S2 Se1 Ti2 (Immm) by DFT-r2SCAN → energy of formation -1.5 eV per atom
Ag2 Ge1 Pb1 Se4 (I222) by r²SCAN+rVV10 → energy of formation -0.3 eV per atom
Ba5GeO3 (C2/c), no spin by DFT-r2SCAN → energy of formation -2.0 eV per atom
Na2 O4 U1 (Cmmm) by DFT-r2SCAN → energy of formation -2.8 eV per atom [experiment: Na2 O4 U1 (β): formation enthalpy -1884.6 kJ/mol (298.15 K, solution calorimetry)]
Cl6 Cs2 Hg1 Mn1 (R-3m) by DFT-r2SCAN → energy of formation -1.7 eV per atom
B1 Cs1 F4 (P4/nbm) by r²SCAN0 → energy of formation -3.3 eV per atom [experiment: B1 Cs1 F4 (Pnma): formation enthalpy -1887.8 kJ/mol (298 K)]
Co1 Ge1 Mn1 (P4/nmm) by DFT-r2SCAN → energy of formation -0.2 eV per atom
U2Hf3Ga3 (P63/mcm) by DFT-r2SCAN → energy of formation -0.3 eV per atom
H2 In1 Y2 Zn2 (P4bm) by DFT-r2SCAN → energy of formation -0.5 eV per atom
Fe2 Li1 Na1 S4 (P2_1) by DFT-r2SCAN → energy of formation -0.9 eV per atom
Cu2 Na1 O4 Ti1 (I-42m) by DFT-r2SCAN → energy of formation -1.8 eV per atom
Ac1 O4 Rb1 Sn1 (I4mm) by r²SCANh → energy of formation -2.5 eV per atom
CsCl-type LiAg (Pm-3m) by DFT-PBE → energy of formation -0.2 eV per atom
Cl2 Co4 Mn5 S8 (Pmm2) by r²SCAN+rVV10 → energy of formation -0.9 eV per atom
In1 Lu3 S6 (Fdd2) by DFT-r2SCAN → energy of formation -1.9 eV per atom
Mn3ZrF6 (R-3m) by r²SCAN+U → energy of formation -2.5 eV per atom
Ge1 Li1 O4 Sc1 (Imma) by DFT-PBE → energy of formation -2.4 eV per atom
Ti3Os (Pm-3n) by DFT-PBE → energy of formation -0.3 eV per atom
K2Nb2O5S (P4mm) by r²SCAN+rVV10 → energy of formation -2.5 eV per atom
F1 O3 V2 (Pc) by r²SCAN+U → energy of formation -2.6 eV per atom
F6 Hf1 Li1 Rb1 (F-43m) by r²SCAN+rVV10 → energy of formation -3.7 eV per atom
B2 F1 O3 Rb1 (P321) by DFT-r2SCAN → energy of formation -2.7 eV per atom
BaLa2ZnS5 (I4/mcm) by DFT-PBE → energy of formation -1.9 eV per atom
As4 Cd3 Li6 (Pmm2) by DFT-r2SCAN → energy of formation -0.6 eV per atom